r2SCAN meta-GGA run on LaYHf2O7 (space group No. 74), neutral Hf_La, 44 atoms/cell finished: total magnetic moment per cell = 1 Bohr magnetons, largest single-site spin moment (m_max) = 0.210 Bohr magnetons